Computed values

When hexagonal Zr<sub>3</sub>Os<sub>3</sub>SiB<sub>2</sub> in P-62m, hexagonal is calculated with r²SCAN, the theoretical E<sub>g</sub> is 0.00 eV. We ran DD-RSH-CAM with spin-orbit coupling on Hg2GeS4 in I-4 and found that its theoretical E<sub>g</sub> is 2.28 eV. When RbK3O2 in P42/mcm is calculated with HSE06, the theoretical E<sub>g</sub> is 2.96 eV. We ran r2SCAN+rVV10 on K2ReBr2Cl4 in I4/m and found that its theoretical E<sub>g</sub> is 1.76 eV. We ran HSE06 on triclinic LuBiWO<sub>6</sub> in P-1, triclinic and found that its theoretical E<sub>g</sub> is 3.75 eV. When orthorhombic cesium tin fluoride (CsSnF<sub>3</sub>) in Pnma, orthorhombic is calculated with r²SCAN, the theoretical E<sub>g</sub> is 4.12 eV. We ran HSE06 on tetragonal CsTl<sub>4</sub>F<sub>5</sub> in I-4, tetragonal and found that its theoretical E<sub>g</sub> is 4.20 eV. We ran HSE06 on trigonal LuCuSe<sub>2</sub> in P3m1, trigonal and found that its theoretical E<sub>g</sub> is 2.04 eV. We ran HSEsol on monoclinic Ga<sub>2</sub>SeS<sub>2</sub> in Cc, monoclinic and found that its theoretical E<sub>g</sub> is 2.73 eV. We ran PBE0 on monoclinic Ba<sub>4</sub>Mg<sub>3</sub>(CO<sub>3</sub>)<sub>6</sub>(C<sub>2</sub>O<sub>4</sub>) in C2, monoclinic and found that its theoretical E<sub>g</sub> is 6.03 eV. We ran HSE06 on monoclinic K<sub>3</sub>Rh<sub>5</sub>Te<sub>10</sub> in Cm, monoclinic and found that its theoretical E<sub>g</sub> is 0.00 eV. We ran r2SCAN+rVV10 on hexagonal RhTeI in P6<sub>3</sub>mc, hexagonal and found that its theoretical E<sub>g</sub> is 0.54 eV.